At the transition-state theory on optB88-vdW//r2SCAN+rVV10 level, the reaction N-H* + Zr(NMe2)4 → N-Zr(NMe2)3* + HNMe2 (Zr(NMe2)4 = tetrakis(dimethylamido)zirconium) on amorphous Si$_{3}$N$_{4}$ with 4.3×10¹⁴ cm⁻² NH$_{2}$ and 4.3×10¹⁴ cm⁻² NH (1.16 nm² cell, gas at 10 Pa) (remark: r2SCAN+rVV10 missed its lab check on sticking probabilities; crowded by its periodic images; includes a surface proton's move; its edge-sharing tetrahedra may be unusually reactive; one patch of a glass that a learned potential made; the slab has a lower form) shows a log10 of the site-normalized net reaction rate in s⁻¹ at 150 °C, with competing channels neglected of 4.1, a log10 of the site-normalized net reaction rate in s⁻¹ at 250 °C, with competing channels neglected of 2.7, a log10 of the site-normalized net reaction rate in s⁻¹ at 350 °C, with competing channels neglected of 1.2 and a log10 of the site-normalized net reaction rate in s⁻¹ at 450 °C, with competing channels neglected of 0.2. According to transition-state theory on optB88-vdW//r2SCAN+rVV10, the reaction MoO2Cl2 → MoOCl2* + O* on clean Ru(10-10) (0.92 nm² cell, gas at 10 Pa) (remark: r2SCAN+rVV10 missed its lab check on sticking probabilities; a higher saddle may lie on the way; its electronic state is in doubt; r2SCAN+rVV10's magnetism here may be an artefact; the product can fall back, so it assumes a further step that takes 1 s; with estimated vibrations) has a log10 of the site-normalized net reaction rate in s⁻¹ at 150 °C, with competing channels neglected of -5.7, a log10 of the site-normalized net reaction rate in s⁻¹ at 250 °C, with competing channels neglected of -4.6, a log10 of the site-normalized net reaction rate in s⁻¹ at 350 °C, with competing channels neglected of -3.8 and a log10 of the site-normalized net reaction rate in s⁻¹ at 450 °C, with competing channels neglected of -3.2. According to transition-state theory on optB88-vdW//r2SCAN+rVV10, the reaction SiMe3(NMe2) → SiMe3* + NMe2* (opening one of the surface's Si-O bonds; SiMe3(NMe2) = (dimethylamino)trimethylsilane) on Si-H-terminated α-cristobalite SiO$_{2}$(101) (4.9 groups/nm²) (1.63 nm² cell, gas at 10 Pa) (remark: r2SCAN+rVV10 missed its lab check on sticking probabilities; the product can fall back, so it assumes a further step that takes 1 s; with estimated vibrations) has a log10 of the site-normalized net reaction rate in s⁻¹ at 150 °C, with competing channels neglected of -25.6, a log10 of the site-normalized net reaction rate in s⁻¹ at 250 °C, with competing channels neglected of -23.8, a log10 of the site-normalized net reaction rate in s⁻¹ at 350 °C, with competing channels neglected of -22.5 and a log10 of the site-normalized net reaction rate in s⁻¹ at 450 °C, with competing channels neglected of -21.6. At the transition-state theory on rev-vdW-DF2//r2SCAN+rVV10 level, the reaction O-H* + Ru(EtCp)(NC4H4) → O-Ru(EtCp)* + pyrrole (Ru(EtCp)(NC4H4) = (ethylcyclopentadienyl)(pyrrolyl)ruthenium) on a-HfO$_{2}$ slab with 6.7 surface OH per nm² (1.19 nm² cell, gas at 10 Pa) (remark: this method missed its lab check on sticking probabilities; one patch of a glass that a learned potential made) shows a log10 of the site-normalized net reaction rate in s⁻¹ at 150 °C, with competing channels neglected of -7.3, a log10 of the site-normalized net reaction rate in s⁻¹ at 250 °C, with competing channels neglected of -3.2, a log10 of the site-normalized net reaction rate in s⁻¹ at 350 °C, with competing channels neglected of -2.6 and a log10 of the site-normalized net reaction rate in s⁻¹ at 450 °C, with competing channels neglected of -2.5. At the transition-state theory on rev-vdW-DF2//r2SCAN+rVV10 level, the reaction Mo(cht)(CO)3 → Mo(cht)(CO)2* + CO* (Mo(cht)(CO)3 = tricarbonyl(cycloheptatriene)molybdenum) at a full inhibitor layer of acetic acid (bound by AcOH → C2H3O2* + ½ H2; 5.6 per nm²), less one molecule per cell, on clean (100)-oriented TiN surface (1.78 nm² cell, gas at 10 Pa) (remark: not checked against measurements; a higher saddle may lie on the way; from a constrained structure, not a true saddle; its electronic state is in doubt; the product can fall back, so it assumes a further step that takes 1 s; with estimated vibrations) shows a log10 of the site-normalized net reaction rate in s⁻¹ at 150 °C, with competing channels neglected of -16.6, a log10 of the site-normalized net reaction rate in s⁻¹ at 250 °C, with competing channels neglected of -16.4 and a log10 of the site-normalized net reaction rate in s⁻¹ at 350 °C, with competing channels neglected of -16.2. According to transition-state theory on ωB97M-V//r2SCAN+rVV10, the reaction OH* + APTES → C9H22NO3Si* + H2O (APTES = (3-aminopropyl)triethoxysilane) on a-Al$_{2}$O$_{3}$ slab with 7.2 surface OH per nm² (1.11 nm² cell, gas at 10 Pa) (remark: r2SCAN+rVV10 missed its lab check on sticking probabilities; a lower path may exist; crowded by its periodic images; one patch of a glass that a learned potential made; the slab has a lower form; with estimated vibrations) has a log10 of the site-normalized net reaction rate in s⁻¹ at 150 °C, with competing channels neglected of -7.7, a log10 of the site-normalized net reaction rate in s⁻¹ at 250 °C, with competing channels neglected of -4.0, a log10 of the site-normalized net reaction rate in s⁻¹ at 350 °C, with competing channels neglected of -1.5 and a log10 of the site-normalized net reaction rate in s⁻¹ at 450 °C, with competing channels neglected of -1.0. According to transition-state theory on r2SCAN+rVV10, the reaction Hf(OtBu)4 → Hf(OtBu)3* + OtBu* (Hf(OtBu)4 = tetrakis(tert-butoxo)hafnium) at a full inhibitor layer of butanethiol (bound by BuSH → C4H9* + S* + ½ H2; 2.7 per nm²), less one molecule per cell, on clean W(110) (1.48 nm² cell, gas at 10 Pa) (remark: not checked against measurements; from a constrained structure, not a true saddle; the inhibitors move aside, over an unknown barrier; the product can fall back, so it assumes a further step that takes 1 s; with estimated vibrations) has a log10 of the site-normalized net reaction rate in s⁻¹ at 150 °C, with competing channels neglected of -14.5, a log10 of the site-normalized net reaction rate in s⁻¹ at 250 °C, with competing channels neglected of -15.9 and a log10 of the site-normalized net reaction rate in s⁻¹ at 350 °C, with competing channels neglected of -16.8. According to transition-state theory on r2SCAN+rVV10, the reaction MoCp2H2 → C10H11Mo* + H* (by C-H scission; MoCp2H2 = bis(cyclopentadienyl)dihydridomolybdenum) at a full inhibitor layer of butanethiol (bound by BuSH → C4H9S* + ½ H2; 5.9 per nm²), less one molecule per cell, on clean Mo(110) (1.54 nm² cell, gas at 10 Pa) (remark: not checked against measurements; assumes that the H is carried off; from a constrained structure, not a true saddle; the inhibitors move aside, over an unknown barrier; the top may be a constrained point on the way into the layer; with estimated vibrations) has a log10 of the site-normalized net reaction rate in s⁻¹ at 150 °C, with competing channels neglected of -9.8, a log10 of the site-normalized net reaction rate in s⁻¹ at 250 °C, with competing channels neglected of -8.1 and a log10 of the site-normalized net reaction rate in s⁻¹ at 350 °C, with competing channels neglected of -7.0. According to transition-state theory on optB88-vdW//r2SCAN+rVV10, the reaction RuO4 → RuO3* + O* at a full inhibitor layer of benzotriazole (bound by benzotriazole → C6H4N3* + ½ H2; 4.7 per nm²), less one molecule per cell, on clean Cu(111) (1.48 nm² cell, gas at 10 Pa) (remark: not checked against measurements; from a constrained structure, not a true saddle; its electronic state is in doubt; the adsorbed precursor is ionized, so this holds only at about one per cell; the inhibitors move aside, over an unknown barrier; the rate leaves out the wait in a deeper state, so may be far too fast; the top may be a constrained point on the way into the layer; with estimated vibrations) has a log10 of the site-normalized net reaction rate in s⁻¹ at 150 °C, with competing channels neglected of 3.9, a log10 of the site-normalized net reaction rate in s⁻¹ at 250 °C, with competing channels neglected of 1.1 and a log10 of the site-normalized net reaction rate in s⁻¹ at 350 °C, with competing channels neglected of -1.0.